First-principles data

Calculations on a sheet of SbAlSe2Te (on the lattice of SbScSe2Te) with HSE06 hybrid DFT yield a computed band gap of 1.16 eV.
Calculations on Sn3Ge2 (P4/mbm) (uniaxial [110] strain of -0.5%) with revTPSS yield a computed band gap of 0.00 eV.
With HSE06@PBE, we obtain for HfPbO4 (P-4m2) (at 5 GPa) a computed band gap of 1.74 eV.
Calculations on GaN (P6_3/mmc) with GW (G₀W₀@PBE) yield a computed band gap of 2.41 eV. Measurements on GaN (wurtzite, P63mc) find a band gap of 3.44 eV (300 K).
With r²SCAN+rVV10, we obtain for HfTi2NbN4 (Pmm2) (at 3 GPa) a computed band gap of 0.00 eV.
With RPBE, we obtain for HfNi2Si2 (I4/mmm) (-2% uniaxial strain along [001]) a computed band gap of 0.00 eV.
Calculations on Co2GeSi (P21) (-2.4% biaxial strain in the (100) plane) with r2SCAN meta-GGA yield a computed band gap of 0.00 eV.
Calculations on Au2WS4 (P-42m) (uniaxial [110] strain of +3%) with GW (G₀W₀@PBEsol) yield a computed band gap of 1.26 eV.
Calculations on Ta3AlC2 MAX phase (biaxially strained by -2% in the (0001) plane) with GGA-PBE yield a computed band gap of 0.00 eV.
With GGA-PBE, we obtain for InGa2BN4 (P3m1) a computed band gap of 0.88 eV.
With GGA-PBEsol, we obtain for epsilon-Au3In (uniaxial [100] strain of +1.6%) a computed band gap of 0.00 eV.
With RPBE, we obtain for ZrTi7N4 (Amm2) (uniaxial [001] strain of -2%) a computed band gap of 0.00 eV.
Calculations on ScInN2 (R-3m) (+1.2% biaxial strain in the (0001) plane) with GGA-PBEsol yield a computed band gap of 1.88 eV.
Calculations on MgPbSSe (P3m1) (on the lattice of MgCdSSe) with WC yield a computed band gap of 0.45 eV.
Calculations on B2 NiAl ((111) biaxial strain, ε∥ = +1.6%, ε⊥ = 0) with GGA-PBE yield a computed band gap of 0.00 eV. Experiment gives unstrained NiAl (CsCl structure, Pm-3m) a band gap of 0 eV (metallic, no gap).
With HSE06@PBE, we obtain for Li8HfO6 (R-3) (at 2.5 GPa) a computed band gap of 7.38 eV.
Calculations on cinnabar-type HgTe (biaxially strained by -1% in the (0001) plane) with GGA-PBEsol yield a computed band gap of 0.26 eV. In experiments on unstrained HgTe (zincblende, F-43m), the band gap is 0.0 eV (298 K, zero-gap, direct).
With GGA-PBEsol, we obtain for BaCo2Bi2O (P4/mmm) (-0.75% biaxial strain in the (001) plane) a computed band gap of 0.00 eV.
Calculations on Al4P3As (Pmm2) with HSE06@PBE yield a computed band gap of 2.04 eV.
With GW (G₀W₀@PBE), we obtain for InAlP2 (P-4m2) ((001) biaxial strain, ε∥ = -1.5%, ε⊥ = 0) a computed band gap of 2.15 eV. In the lab, Al0.5In0.5P (alloy, F-43m) shows a smallest direct gap of 2.61 eV (film, 6e+17 carriers per cm³, p-type cladding layer in laser structure, photoreflectance).
With GGA-PBE, we obtain for Li4PbSe2I2 (P4/mmm) a computed band gap of 0.87 eV.
Calculations on a 2D sheet of Sn2SSe3 with PBE0@PBE yield a computed band gap of 2.09 eV.
Calculations on zinc-blende ZnS (F-43m) (biaxially strained by +0.8% in the (001) plane) with GLLB-SC yield a computed band gap of 3.65 eV. Experimentally, unstrained ZnS (zincblende, F-43m) has a band gap of 3.68 eV (300 K).
Calculations on Ta2WMoSi8 (Cmm2) with GGA-PBEsol yield a computed band gap of 0.00 eV.